Calculated properties

formula, symmetry, case, theory, remark, result
V3S4, P63/m, "I substituting for S (4-fold site), 1 in 16", r2SCAN meta-GGA, -, ΔE_sub 1.6 eV
SrMg2Sn2, P4/nmm, "neutral Sr interstitial, 30-atom cell", HSE06 hybrid DFT, -, electronic density of states near the Fermi level (within about 0.4 eV) 0.137 states/eV per atom
Sr3NbFe2O9, P-3m1, -, r2SCAN+rVV10, -, electronic density of states near the Fermi level (within about 0.4 eV) 0.178 states/eV per atom; spin polarisation near the Fermi level -0.47 %; largest on-site spin moment 3.637 μB
orthorhombic Sr2IrO3, Immm, -, HSE06 hybrid DFT, doubtful: it includes the strain energy of another functional's geometry, E_f -2.0 eV atom⁻¹
monoclinic Y3SnTe2, C2/c, "I at the Te position (site 2 of 2), substitution level 1/12", GAM, -, electronic density of states near the Fermi level (within about 0.4 eV) 0.372 states/eV per atom
orthorhombic Cu2CdSiS2Se2, Fmm2, "Cl at the Se position, substitution level 1/8", HSE06 hybrid DFT, -, ΔE_sub 1.4 eV
orthorhombic MgCd2Y3PtCu2, Amm2, -, r2SCAN meta-GGA, -, ρ 7.246 g/cm3; average nearest-neighbour interatomic distance 2.813 angstrom; lattice parameter a 4.077 angstrom; cell parameter along the b axis 12.86 angstrom; cell parameter along the c axis 7.323 angstrom; mean separation ⟨d⟩ between magnesium and its 12 closest neighbors 3.111 angstrom
monoclinic NaIn2GaI4, P2/m, "neutral Ga monovacancy, 32 atoms per supercell, pure elements as reference", GGA-PBEsol, -, defect formation enthalpy ΔH_f 0.4 eV
monoclinic InVO4, C2/m, "Ag substituting for In (site 2 of 2), 1 in 4", HLE17, -, total spin moment per cell 1.996 μB; largest on-site spin moment 0.587 μB
rhombohedral In3Al2P4Sb, R3m, "(11-20) facet, d_slab = 8.3 Å", HSE06 hybrid DFT, -, theoretical bandgap energy 1.7 eV
B20 CrGe, P2_13, "(001) facet, d_slab = 7.1 Å", GGA-PBEsol, doubtful, specific surface energy 1.7 J/m2
Ni6In2BiSb, P-6m2, "neutral Sb-on-In antisite, 30-atom cell", DFT-LDA, -, electronic density of states near the Fermi level (within about 0.4 eV) 0.595 states/eV per atom
tetragonal La2Ag4InGa3, P-4m2, "Si at the In position, substitution level 1/4", GGA-PBEsol, -, electronic density of states near the Fermi level (within about 0.4 eV) 0.579 states/eV per atom
Sr5InGa5, P-6m2, -, r2SCAN+D3(BJ)+SOC, -, electronic density of states near the Fermi level (within about 0.4 eV) 0.511 states/eV per atom
Sc4S, R-3m, "(10-11) surface, 8.8 Å film", GGA-PBEsol, "doubtful: the cells may differ in a second way, such as a distortion that only some of them made, so their differences needn't come from the stated change", specific surface energy 1.0 J/m2
trigonal CaAu2AgZn2, P-3m1, "(10-10) facet, d_slab = 7.7 Å", SG4, doubtful, electronic density of states near the Fermi level (within about 0.2 eV) 0.315 states/eV per atom
monoclinic Mg2Ga2Al3, C2/m, -, r2SCAN meta-GGA, -, lattice parameter a 9.509 angstrom; cell parameter along the b axis 4.019 angstrom; cell parameter along the c axis 6.679 angstrom; ρ 3.511 g/cm3; average nearest-neighbour interatomic distance 2.625 angstrom; β (conventional cell) 94.74 °
rhombohedral In4AlN2As3, R3m, -, PET-OMat-S (machine-learned potential), -, E_f -0.1 eV atom⁻¹
triclinic Pd5Se2, P-1, "I at the Se position, substitution level 1/8", GGA-PBEsol, -, ΔE_sub 0.9 eV
CoCrFeO4, Imma, "Ni substituting for Fe, 1 in 4", GGA-PBEsol, not the ground state; doubtful, ΔE_sub 0.7 eV
monoclinic InAl4AsSb3P, Cm, -, GGA-PBEsol, -, E_f -0.2 eV atom⁻¹
trigonal HfPdTe4, P-3m1, -, r2SCAN+rVV10, doubtful, electronic density of states near the Fermi level (within about 0.4 eV) 0.347 states/eV per atom
monoclinic Y6BS5, C2/m, "(100) facet, d_slab = 9.4 Å", HISS, doubtful: it includes the strain energy of another functional's geometry, specific surface energy 1.3 J/m2
orthorhombic SrNiGe2, Cmmm, -, GGA-PBEsol, -, E_f -0.5 eV atom⁻¹
Pt5PdZn2, Pbam, "Cd substituting for Zn, 1 in 8", PET-MAD-S 1.6 (machine-learned potential), -, ΔE_sub 0.6 eV
monoclinic SnGe3, C2, "neutral Ge monovacancy (site 5 of 5), 36-atom simulation cell, Sn-rich chemical potentials", DFT-LDA, doubtful: it includes the strain energy of another functional's geometry, defect formation enthalpy ΔH_f 2.0 eV
monoclinic Ag2Cr2SiS6, C2/m, "(010) facet, d_slab = 15.4 Å", HSE12, not the ground state, magnetization M 0.5 Bohr magnetons per atom
CsCl-type RuSi, Pm-3m, "Au substituting for Si, 1 in 16", r2SCAN meta-GGA, -, electronic density of states near the Fermi level (within about 0.4 eV) 0.221 states/eV per atom
orthorhombic YNiGa, Pnma, "(010) facet, d_slab = 8.5 Å", v2-sregTM, -, electronic density of states near the Fermi level (within about 0.2 eV) 0.699 states/eV per atom
Y2Cr2CSi2, C2/m, "(100) surface, 4.3 Å film", r2SCAN+rVV10, -, theoretical bandgap energy 0.0 eV
CsVCl6, F-43m, "Sn substituting for V, 1 in 4", DD-PBE0, doubtful, total spin moment per cell 1 μB
monoclinic CaPtGe, P2_1/c, "(001) facet, d_slab = 7.0 Å", HSE06 hybrid DFT, -, theoretical bandgap energy 0.0 eV